compound & symmetry & case & functional & calculated band-gap energy [eV] \\
\hline
(101̄0) PdRhIr surface & P3̄m1, #164 & 7.0-Å-thick slab & HSE06 & 0.00 \\
Pt4B & R-3m & - & vdW-DF3-opt2 & 0.00 \\
Hg₂Ag₄SiGeS₈ & Pm, #6 & - & r2SCAN & 0.79 \\
(100) La₂NBi surface & P4/nmm, #129 & 11.9-Å-thick slab & BLYP & 0.00 \\
(001) Ni₅Pt₂Fe₂ surface & C2/m, #12 & 6.2-Å-thick slab & r2SCAN & 0.00 \\
VW₂Ta₂C₅ & I4/mmm, #139 & - & r2SCAN & 0.00 \\
ordered Hf₀.₇₅Zr₀.₂₅Fe & P4/mmm, #123 & - & HSE06 & 0.00 \\
Mg2Hg2SeTe3 & Cm & - & HSE06 & 0.44 \\
Hf3Cu & P4/mmm & (110) surface, 6.6 Å film & r2SCAN & 0.00 \\
(101̄0) Zn₂IrSr surface & P6₃/mmc, #194 & 11.2-Å-thick slab & PBEsol & 0.00 \\
Cu₂Au₅ & C2/c, #15 & - & HSE06 & 0.00 \\
(101̄0) Zn₃PtSc₃Si₂ surface & P6̄2m, #189 & 11.3-Å-thick slab & HSE12s & 0.00 \\
Ti3Mo2 & - & (0001) film, about 9 Å thick ({111} on the underlying cubic axes) & HSE06 & 0.00 \\
PdGaF6 & P-1 & - & PBEsol & 0.00 \\
(101̄0) Ag₃Au₂Y₃ surface & P6̄2m, #189 & 19.1-Å-thick slab & TM & 0.00 \\
tantalum(IV) sulfide & P4₂/mnm, #136 & - & PBEsol & 0.00 \\